Computed values

With r2SCAN+rVV10, we obtain for the etch step F2(g) → F (on a further Si) + F (on the site's neighbour Si and the site's own Si), with the surface's Si-Si (the named bond) parted (the first reaction of F2 near the Si-Si back bond of (*Si)2(*SiF)SiF; biaxially strained by -2%) on Si(100)-(2×1):F with one F per dimer atom (1.14 nm² cell) a dipole change Δμ per cell along the outward surface normal (TS minus starting surface) of -0.01 e Å, a partial atomic charge (Hirshfeld) of the reacting Si in the transition structure of -0.02 e and an out-of-plane dipole change per cell with the reaction products still adsorbed (relative to the surface before reaction, positive outwards) of 0.00 e Å.

Calculations on the etch step H(g) → H (on the site's neighbour Si), with none of the surface's bonds parted (the first reaction of H• near the Ge-Si back bond of (*Ge)(*Si)GeH2; once the site has reacted with 1 H2) on Si0.5Ge0.5(100)-(2×1), with one H on each dimer atom (near the site: one Si that starts bonded to Si at 2.35, Si at 2.37, Si at 2.38 and Ge at 2.39 Å, 1.22 nm² cell) with r2SCAN+rVV10 (remark: one random arrangement of the alloy) yield an out-of-plane dipole change per cell with the reaction products still adsorbed (relative to the surface before reaction, positive outwards) of -0.04 e Å.